{"compound": "normal near-interface C-C bond in model 4 of the polar-face SiO₂/4H-SiC stack", "system": "interface 1 (SiO₂ on the silicon face, (0001), of 4H-SiC), 1.1 Å into the 4H-SiC", "method": "HISS", "remark": "one site in one model; one charge is only metastable; the same calculation in HSE06 missed its lab check", "transition level above valence band of 4H-SiC (0/-1) [eV]": 4.67, "transition level above valence band of 4H-SiC (0/-2) [eV]": 4.44, "transition level above valence band of 4H-SiC (-1/-2) [eV]": 4.20}